First-principles data

crystal; space group; system; functional; remark; result
Co₉PtNi₂; No. 123; under biaxial strain of +3% in the (001) plane; DFT-PBEsol; -; strain normal to the (001) plane -3.656 %
SbB₅P₆; No. 38; in the unit cell of AlB₅P₆; rev-vdW-DF2; -; density of states within about 0.4 eV of the Fermi level 0.292 states/eV per atom
Ga₅AlAs₆; No. 8; -; DFT-r2SCAN; -; "lattice constant a 14.88 Å; lattice constant b 3.998 Å; lattice constant c 9.554 Å; density 5.014 g/cm³; mean distance to the nearest neighbour 2.451 Å; β of the conventional cell 105.9 °"
WHfS₄; No. 187; under biaxial strain of +0.8% in the (0001) plane; rev-vdW-DF2; -; "energy relative to the unstrained cell 1.713 meV/atom; mean in-plane stress, positive in tension 1.863 GPa"
CoNi₃Si₈; No. 221; under +2.25% shear between [001] and [110]; GFN1-xTB (tight binding); -; "energy relative to the unstrained cell 0.721 meV/atom; shear stress 0.779 GPa"
K6O2BrI; P4/mmm; -; PBE+D3(BJ); -; mean electron mass 0.34 electron masses
TiWMo₂Si₈; No. 119; -; AM05; -; energy of formation -0.60 eV per atom
MgScSe₂I; No. 119; under 3 GPa pressure; DFT-r2SCAN; -; lowest optical phonon at the zone centre (negative if imaginary) 38.82 cm⁻¹
MnPdNi₂; No. 139; -; WC; -; net moment 1.24 μB per atom
ordered Ga₀.₅Al₀.₅N; No. 156; under biaxial strain of +2% in the (0001) plane; PET-MAD-S 1.6 (machine-learned potential); -; volume 11.2 Å³ per atom
Zr₂TiPtSi₄; No. 6; (001) in-plane biaxial strain of +2%, no out-of-plane cell relaxation; DFT-r2SCAN; -; "density of states within about 0.2 eV of the Fermi level 0.480 states/eV per atom; energy relative to the unstrained cell 12.50 meV/atom; mean in-plane stress, positive in tension 5.694 GPa"
BAl₇N₈; No. 8; -; DFT-PBEsol; -; energy of formation -1.39 eV per atom
ZrPt₆Si₆; No. 191; -; MACE-MPA-0 (machine-learned potential); -; volume 15.6 Å³ per atom
Mn₃Fe₃Ga₂; No. 12; under biaxial strain of +2.4% in the (010) plane; PET-OMat-S (machine-learned potential); -; volume 12.4 Å³ per atom
SnGeS4; -; sheet, -2% uniaxial strain in its plane, at right angles to a shortest lattice vector; DFT-PBE; -; "lattice constant a 3.590 Å; lattice constant b 6.074 Å; mean distance to the nearest neighbour 2.458 Å; height between the outermost atoms 2.923 Å; shortest distance from S to its first shell of neighbours 2.418 Å; longest distance from S to its first shell of neighbours 2.568 Å"
LiScSTe; No. 25; under biaxial strain of -1% in the (001) plane; PET-OMat-S (machine-learned potential); -; lowest optical phonon at the zone centre (negative if imaginary) 79.88 cm⁻¹
InGaSe2; R3m; +3% biaxial strain in the (0001) plane; PBEsol+D3; -; "energy relative to the unstrained cell 12.06 meV/atom; mean in-plane stress, positive in tension 2.523 GPa"
MnZnS₂; No. 8; under biaxial strain of +1% in the (001) plane; PET-OMat-S (machine-learned potential); -; volume 21.4 Å³ per atom
TlPbBr3; Pm-3m; -; DFT-PBEsol; without LO-TO splitting; top optical phonon 113 cm⁻¹
ordered InSe₀.₅S₀.₅; -; two-dimensional (2D) nanosheet; DFT-PBE; doubtful; ionization potential 6.39 eV
ZrMn₄Al₈; No. 139; under 6 GPa pressure; PET-OMat-S (machine-learned potential); -; volume 13.7 Å³ per atom
H4MnO2Br2; C2/m; +3% uniaxial strain along [010], other dimensions held; DFT-r2SCAN; not the ground state; net moment 0.56 μB per atom
Li4HgGeO4; C2/m; -; SCAN; doubtful: it includes the strain energy of another functional's geometry; energy of formation -1.45 eV per atom
TiGaCl₆; No. 146; -; PBE0; -; largest spin moment on one atom 0.807 μB
HfVSi₂; No. 65; in the unit cell of TiVSi₂; DFT-PBEsol; -; "density of states at the Fermi level 0.447 states/eV per atom; mean Fermi velocity 4.236 10⁵ m/s"
Mg₂NF; No. 160; -; DFT-PBEsol; -; computed band gap 0.00 eV
LuGa₂AlO₆; No. 146; -; revTPSS; -; mean electron mass 0.29 electron masses
KBMo₂O₈; No. 164; under 1.5 GPa pressure; HSE06@PBE; -; computed smallest direct gap 5.208 eV
SrPbPCl; -; two-dimensional (2D) nanosheet; GLLB-SC; -; computed band gap 2.79 eV
HfTiIr2Si4; Pm; -2% biaxial strain in the (001) plane; DFT-PBEsol; -; "longest distance from Si to its first shell of neighbours 2.780 Å; strain normal to the (001) plane 2.462 %"
HgZn₃S₃Se; No. 156; -; Stillinger-Weber (force field); -; volume 21.9 Å³ per atom
WMoTe4; P-6m2; +2% biaxial strain in the (0001) plane; optB88-vdW; -; volume 27.7 Å³ per atom